DFT results

We ran PBEsol on a neutral Al vacancy in NiGa2Al (P21/m) (24-atom cell, from the pure elements) and found that its energy of formation is 1.14 eV.

We ran r2SCAN+rVV10 on At_Ag^{×} in AgAtCa2O6 (R3) (40-atom supercell, referenced to the pure elements) and found that its energy of formation is -1.19 eV.

We ran r2SCAN on V_Cu^{×} (12-fold site) in Cu5Mg (P6/mmm) (Cu-rich limit, 36-atom supercell) and found that its energy of formation is 1.03 eV.

We ran HSE06 on a neutral N vacancy in Zr2N2Te (P-3m1) (30-atom cell, from the pure elements) (remark: doubtful: it includes the strain energy of another functional's geometry) and found that its energy of formation is 2.99 eV.

When a neutral In vacancy (5-fold site) in RbIn4 (I4/mmm) (25-atom cell, In-rich) is calculated with PBEsol, the energy of formation is 1.11 eV.

When V_Bi^{×} in BiC2GaSc4 (P-6m2) (32-atom supercell, referenced to the pure elements) is calculated with HSE06 (remark: doubtful: it includes the strain energy of another functional's geometry), the energy of formation is 1.32 eV.

We ran PBEsol on a neutral Au vacancy in La2AuAl7 (P4mm) (40-atom cell, from the pure elements) and found that its energy of formation is 2.23 eV.

We ran AM05 on a neutral C vacancy (site 4 of 4) in SiGe3C4 (Cm) (32-atom cell, from the pure elements) (remark: doubtful: it includes the strain energy of another functional's geometry) and found that its energy of formation is 2.49 eV.